DFT results

surface step MoI4* + H* → MoI3* + HI* on the Mo/Si-terminated (110) surface of tetragonal MoSi2 by rev-vdW-DF2 (remark: this method missed its lab check; no saddle, and the path may rise further) → maximum energy along the proposed reaction path, relative to the separately adsorbed reactants 1.50 eV
reaction HCl* + O* → OH* + Cl* on Al/Rh-terminated RhAl(110) by rev-vdW-DF2 (remark: this method missed its lab check; no saddle, as the path falls straight to the products; the top lies below the separated reactants or products) → maximum energy along the proposed reaction path, relative to the separately adsorbed reactants -0.09 eV